Computed values

| Crystal | Symmetry | System | Theory | net magnetic moment μ [μ_B/atom] |
|---|---|---|---|---|
| magnesium copper oxide (Mg<sub>7</sub>CuO<sub>8</sub>) | R-3m, no. 166 | at p = 10 GPa | DFT-PBEsol | 0.06 |
| C14 PuOs<sub>2</sub> | - | shear strain of +2.25% between the [1-100] and [11-20] directions | DFT-r2SCAN | 1.36 |